{"formula": "AuAg3Ca2", "sg": "No. 166", "xc": "HSE06", "lowest zone-centre optic mode frequency (negative when imaginary) [cm^-1]": 54.60}
{"formula": "Al3N2P", "sg": "No. 156", "xc": "HSE06", "lowest zone-centre optic mode frequency (negative when imaginary) [cm^-1]": 72.99}
{"formula": "Zn3PdAg", "sg": "C2/c", "case": "at 7.5 GPa", "xc": "HSE06", "lowest zone-centre optic mode frequency (negative when imaginary) [cm^-1]": 55.37}
{"formula": "AlLa2CaO", "sg": "No. 123", "xc": "HSE06", "lowest zone-centre optic mode frequency (negative when imaginary) [cm^-1]": 87.79}